Within rev-vdW-DF2, the band of the O-H stretch of OH bonded to Hf (the 3rd highest in wavenumber of 3 such; one mode per cell) at the reacting site after the step O-HfCl(OH)2* + H2O → O-Hf(OH)3* + HCl (earlier: HfCl4 binds at O-H and loses Cl as HCl, then H2O replaces the grafted group's Cl with OH, releasing HCl (twice)) on Q³ α-cristobalite SiO2(101) surface (4.9 SiOH nm⁻²) (1.6 nm² cell) (remark: the product may have lower forms) is found to have a mean length of the stretching bonds of 0.973 Å.